Simulation summary

hexagonal TaFeGe (#186) by DFT-PBEsol -> electronic density of states near the Fermi level (within about 0.4 eV) 0.729 states/eV per atom, spin polarization near the Fermi level -36.77 %, largest single-site spin moment (m_max) 0.835 Bohr magnetons
In5PAs4 (Imm2), (010) surface, 10.7 Å film by DFT-PBEsol -> surface energy per unit area 0.56 J/m2
monoclinic Na2Tl3Br5 (#12), (110) slab, 8.4 Å film by DFT-PBEsol -> ionization potential (IP) 5.47 eV
AlB2-type TiB2 (P6/mmm), Cd substituting for Ti, 1 in 8 by DFT (r2SCAN) -> lattice parameter a 3.037 Å, cell length c 3.319 Å, average nearest-neighbor distance at the 12-coordinate dopant site 2.477 Å, ΔV/V (per-atom volumes) 3.799 %
cubic SrPtGe (#198), (001) slab, 6.6 Å film by DFT (r2SCAN) -> average nearest-neighbour interatomic distance 2.593 Å, slab thickness between the outermost nuclei 4.869 Å, minimum distance between any two atoms 2.378 Å
Ti6Pb2O (P-3m1), Mn substituting for Pb, 1 in 6 by DFT-PBEsol -> lattice parameter a 5.886 Å, cell length c 4.745 Å, average nearest-neighbor distance at the 12-coordinate dopant site 2.854 Å, ΔV/V (per-atom volumes) -1.966 %
rhombohedral Zr3TaN4 (#166), point defect V_N^{×} (next to 6 Zr), 32-atom cell by hybrid DFT (HSE06) -> electronic density of states near the Fermi level (within about 0.4 eV) 0.303 states/eV per atom
Ag5Al3 (R3m), In substituting for Ag (site 4 of 5), 1 in 20 by DFT-PBEsol -> ΔE_sub 0.14 eV
orthorhombic Sc4AsSb3 (#65), point defect Se_As, 1 in 4 by hybrid DFT (HSE06) -> electronic density of states near the Fermi level (within about 0.4 eV) 0.146 states/eV per atom
orthorhombic Ca2Al3 (#43) by PET-MAD-S 1.6 (machine-learned potential) -> bulk modulus B 43 GPa
Sr4Ca2SnGeTe8 (C2/m) by DFT-PBEsol -> V/N 33.2 Å³ per atom
W4Ni3 (Cm), (010) surface, 5.3 Å film by hybrid DFT (HSE06) (remark: doubtful: the cells may differ in a second way, such as a distortion that only some of them made, so their differences needn't come from the stated change) -> electronic density of states near the Fermi level (within about 0.2 eV) 0.609 states/eV per atom
trigonal dizirconium silicide (#157), point defect Sn_Si (site 1 of 2), 1 in 9 by DFT (LDA) -> electronic density of states near the Fermi level (within about 0.4 eV) 0.829 states/eV per atom
cubic HfFeRhIn (#216), point defect Si_In, 1 in 8 by DFT-PBEsol -> ΔE_sub -0.85 eV
Sr5Sn2, (001) film, about 8 Å thick, with Pb for the outermost Sn by HSEsol -> ionization potential (IP) 3.07 eV
Hg5O4Cl2 (Ibam), neutral O interstitial, 44-atom cell by evGW0@r2SCAN -> theoretical largest gap near EF 1.426 eV, theoretical highest occupied to lowest unoccupied eigenvalue gap 1.426 eV